[r2SCAN+rVV10 shifted to the HSE06 gap] C₁₆H₁₆BrNO (No. 4): n(589 nm) at 26° from c = 1.70, RI at 589 nm (along b) = 1.87, n(589 nm) at 22° from the a axis = 1.91
[r2SCAN shifted to the HSE06 gap] Ag₂MgSnS₄ (No. 82): ordinary-ray index of refraction at a wavelength of 589 nm = 2.68, refractive index at 589 nm for light polarized along c = 2.63
[r2SCAN+rVV10 shifted to the HSE06 gap] SiSe2 (I4/mcm): ordinary-ray index of refraction at a wavelength of 589 nm = 2.20, refractive index at 589 nm for light polarized along c = 2.54
[r2SCAN+rVV10 shifted to the HSE06 gap] Cs₂LaNpS₄ (No. 164): ordinary-ray index of refraction at a wavelength of 589 nm = 2.59, refractive index at 589 nm for light polarized along c = 2.22
[r2SCAN shifted to the HSE06 gap + SOC] Li₂Ca₂BiSb (No. 187): ordinary-ray index of refraction at a wavelength of 589 nm = 3.78, refractive index at 589 nm for light polarized along c = 4.03
[r2SCAN+rVV10 shifted to the HSE06 gap] RbAuBr₂Cl (No. 12): RI at 589 nm (along b) = 1.20, refractive index at 589 nm for light polarized along c = 1.52, refractive index n at 589 nm for polarisation normal to (100) = 2.07
[r2SCAN shifted to the HSE06 gap] Cm₂GeMoO₈ (No. 82): ordinary-ray index of refraction at a wavelength of 589 nm = 2.24, refractive index at 589 nm for light polarized along c = 2.14
[r2SCAN+rVV10 shifted to the HSE06 gap] Fr₂SeCl₄ (No. 139): ordinary-ray index of refraction at a wavelength of 589 nm = 1.98, refractive index at 589 nm for light polarized along c = 1.62
[r2SCAN+U+rVV10 shifted to the HSE06 gap] MgCo(OH)₂Cl₂ (No. 156): ordinary-ray index of refraction at a wavelength of 589 nm = 1.79, refractive index at 589 nm for light polarized along c = 1.80
[r2SCAN+rVV10 shifted to the HSE06 gap] C₃₀H₄₄S₄ (No. 2): n(589 nm) at 48° from c = 1.63, index of refraction at 36° to the b-axis for a wavelength of 589 nm = 1.90, n(589 nm) at 42° from the a axis = 2.02
[r2SCAN shifted to the HSE06 gap] Li₂Mg₂Si₄O₁₁ (No. 2): n(589 nm) at 29° from the a axis = 1.60, index of refraction at 44° to the b-axis for a wavelength of 589 nm = 1.60, index of refraction at 48° to the b-axis for a wavelength of 589 nm = 1.61
[r2SCAN shifted to the HSE06 gap + SOC] AgPtAuF₆ (No. 163): ordinary-ray index of refraction at a wavelength of 589 nm = 2.24, refractive index at 589 nm for light polarized along c = 2.10